DFT results

Within r2SCAN+rVV10, bis(ethylcyclopentadienyl)ruthenium adsorbed on a full inhibitor layer of (dimethylamino)trimethylsilane (bound by SiMe3(NMe2) → SiC5H14N* + ½ H2; 2.2 per nm²), less one molecule per cell, on bare Ru(10-10) (0.92 nm² cell) (remark: crowded by its periodic images; its electronic state is in doubt; r2SCAN+rVV10's magnetism here may be an artefact) is found to have a shortest distance from the molecule's H to the surface's Ru of 2.18 Å, a Ru height of the precursor above the pristine layer's top heavy atom of -0.1 Å and a net Bader charge of the adsorbed molecule of -0.06 e. H2 adsorbed on amorphous MoO3 with 4.1 OH per nm² (a model of molybdenum's native oxide), carrying the product of Ru(cymene)(chd) → Ru(cymene)* + chd (1.46 nm² cell) was studied in r2SCAN+rVV10 (remark: includes a rearrangement of the surface; one patch of a glass that a learned potential made; the precursor's own reaction is doubtful), where its shortest distance from the molecule's H to the surface's Ru equals 1.79 Å, its adsorption-induced strain of the molecule's most stretched H–H bond equals 12 % and its net Bader charge of the adsorbed molecule equals 0.04 e. Within r2SCAN+rVV10, H2 adsorbed on β-Si3N4(0001) with 6.0 OH and 6.0 NH per nm², carrying the product of O-H* + Ru(acac)2(CO)2 → O-Ru(acac)(CO)2* + Hacac (1.50 nm² cell) (remark: the precursor's own reaction is doubtful; the slab has a lower form) is found to have a shortest distance from the molecule's H to the surface's Ru of 1.74 Å, an adsorption-induced strain of the molecule's most stretched H–H bond of 14 % and a net Bader charge of the adsorbed molecule of 0.06 e. Within r2SCAN+rVV10, H2 adsorbed on product state of O-H* + Ru(EtCp)(dmpd) → O-Ru(EtCp)* + Hdmpd on a-HfO2 at 6.7 OH nm⁻² (1.19 nm² cell) (remark: one patch of a glass that a learned potential made; the reference surface relaxed to a lower form) is found to have a shortest distance from the molecule's H to the surface's Ru of 1.75 Å, an adsorption-induced strain of the molecule's most stretched H–H bond of 15 % and a net Bader charge of the adsorbed molecule of -0.04 e. H2 adsorbed on Si(100)-(2×1), with one H on each dimer atom, carrying the product of RuO4 → RuO3* + O* (with further changes of bonds, opening one of the surface's Si-Si bonds, with one of its O inserted into a bond of the surface) (1.18 nm² cell) was studied in r2SCAN+rVV10 (remark: the precursor's own reaction is doubtful; the reference surface relaxed to a lower form), where its shortest distance from the molecule's H to the surface's Ru equals 3.17 Å. H2 adsorbed on a full inhibitor layer of butanethiol (bound by BuSH + OH* → C4H9S* + H2O; 3.8 per nm²) on model Ru native oxide: disordered RuO2 overlayer on Ru(0001), 3.8 OH per nm² (1.57 nm² cell) was studied in r2SCAN+rVV10 (remark: a structure isn't fully relaxed; one patch of a glass that a learned potential made), where its shortest distance from the molecule's H to the surface's Ru equals 1.73 Å, its adsorption-induced strain of the molecule's most stretched H–H bond equals 13 % and its net Bader charge of the adsorbed molecule equals 0.06 e.